At the r2SCAN+rVV10 level, a slab model of the monoclinic ZrO2 (111) surface (P21/c, free-standing, 6 cation layers) (bare, doped with 2 N for O and 1 O vacancy per 49 Å² cell, dopants in the outermost cation layer) (remark: this method missed its lab check) shows a ΔE_seg referenced to the centre of the slab (negative favours segregation) of -0.571 eV per N. At the PBEsol on r2SCAN+rVV10 geometries level, a slab model of the monoclinic HfO2 (001) surface (P21/c, free-standing, 6 cation layers) (2×1 cell, bare, doped with 1 N for O and 1 F for O per 53 Å² cell, dopants in the outermost cation layer) (remark: the same calculation in r2SCAN+rVV10 missed its lab check) shows a ΔE_seg referenced to the centre of the slab (negative favours segregation) of -0.903 eV per N.